DFT results

(010)-oriented orthorhombic AlAuPd6 surface (Cmcm, orthorhombic) by r2SCAN → H2O adsorption energy ΔE_ads in the molecular state from r2SCAN -0.46 eV
trigonal MgCaPI (P-3m1, trigonal) by HSE06 → net spin moment 0.00 μ_B/atom